Calculated properties

HSE06 predicts that a Hf atom (bonded to 5 O at 1.89 to 2.17 Å; 3.2 Å from the defect's centre; 2.2 Å into the amorphous HfO2 from the interface) at an O vacancy with 2 La in place of 2 Hf beside it (charge +2; 1.5 Å into the amorphous HfO2 from the interface) in a stack of amorphous HfO2 on an amorphous In2O3 substrate (remark: one small model of the interface; includes a wider rearrangement of the stack) has an intrinsic-atomic-orbital (IAO) charge of Hf (ground state) of 1.57 e.